N5 Sc4 Y1 (R-3m), +1% [1-100] uniaxial strain by MACE-MPA-0 (machine-learned potential) → mean atomic volume 12 Å^3/atom